Task: estimate the HSE06 ΔSCF on r²SCAN+rVV10 geometries result for a Si atom (in C3H8Si; bonded to 3 C, and to O of the surface) of the adsorbed product of the step O-SiMe3* + H → O-SiMe2(CH2)* + H2 (earlier: SiMe3(NMe2) binds at O-H and loses NMe2 as HNMe2) on hydroxylated α-cristobalite SiO2(101) (single silanols, 4.9 OH/nm²) (0.61 nm⁻² coverage) (remark: not checked against measurements; the product may have lower forms).
Answer: Si 2p3/2 binding energy shift with respect to Si bound to one N and 3 C in gaseous (dimethylamino)trimethylsilane 0.83 eV